formula, symmetry, case, functional, remark, ²⁹Si isotropic hyperfine coupling constant [MHz], A_dip(²⁹Si) (A∥ = A_iso + 2A_dip) [MHz]
diamond cubic Si, Fd-3m, "Ta interstitial, charge +2, spin 3/2, about Td symmetry, nucleus: Si with 4 Si at 2.34 to 2.44 Å and 1 Ta at 2.49 Å, 2.49 Å from the atom with the most spin, mean of 4 alike", PBEsol on HSE06 geometries, sensitive to the k-mesh; the isotropic part lacks core polarization, -4.23, 0.25